At the hybrid DFT (HSE06) level, a defect pair of H at an interstitial site and a substitutional Zn impurity at the In site in cubic indium oxide (charge +1, spin 1/2, on the In site with 6 O at a mean 2.19 Å, about C1 symmetry, nucleus: In with 6 O at 2.14 to 2.21 Å, 2.16 Å from the atom with the most spin) (remark: the isotropic part lacks core polarization) shows a ¹¹⁵In isotropic hyperfine constant of -122 MHz and an axial hyperfine parameter b for indium-115 (with A∥ = a + 2b) of -3.31 MHz.
At the r2SCAN on HSE06 geometries level, a vacancy of In in zinc-blende InP (F-43m) (charge -2, spin 1/2, about C3v symmetry, nucleus: In with 4 P at 2.56 Å, 6.36 Å from the atom with the most spin, mean of 3 alike) (remark: the isotropic part lacks core polarization; in a test radical the isotropic part was over 25% off the all-electron value) shows a ¹¹⁵In isotropic hyperfine constant of 5.17 MHz and an axial hyperfine parameter b for indium-115 (with A∥ = a + 2b) of 3.40 MHz.
According to r2SCAN on HSE06 geometries, Mg on Zn's site next to interstitial O in InGaZnO4 (P2/m) (Ga and Zn ordered in rows, charge +1, spin 1/2, about Cs symmetry, nucleus: In with 5 O at 2.07 to 2.20 Å, 2.59 Å from the atom with the most spin) (remark: the isotropic part lacks core polarization) has a ¹¹⁵In isotropic hyperfine constant of -12.2 MHz and an axial hyperfine parameter b for indium-115 (with A∥ = a + 2b) of -1.08 MHz.
According to hybrid DFT (HSE06), a defect pair of substitutional In and substitutional Ga in diamond cubic silicon (Fd3̄m) (charge -1, spin 1/2, about C3v symmetry, nucleus: In with 3 Si at 2.52 Å and 1 Ga at 2.68 Å, part of the defect, 2.68 Å from the atom with the most spin) (remark: the isotropic part lacks core polarization) has a ¹¹⁵In isotropic hyperfine constant of 110 MHz and an axial hyperfine parameter b for indium-115 (with A∥ = a + 2b) of 132 MHz.